According to GGA-PBE, the (10-11) surface of Ti3O2 (R-3c) (6.3 Å film) has an E_vac − E_F of 2.81 eV.
According to r²SCAN, a (0001)-oriented surface of hcp Cu (10.5 Å thick film) has an E_vac − E_F of 4.81 eV. As measured, Cu (phase not stated) has a work function of 4.65 eV (clean surface in vacuum).
According to GGA-PBE, a (110)-oriented surface of tetragonal HfTa2C3 (I4/mmm) (6.7 Å thick film) has an E_vac − E_F of 3.31 eV.
At the GGA-PBE level, a (10-10)-oriented surface of hexagonal MoN (P63/mmc) (7.4 Å thick film) shows an E_vac − E_F of 4.45 eV. Measurements on MoN (phase not stated) find a work function of 5.33 eV (capacitor top electrode material).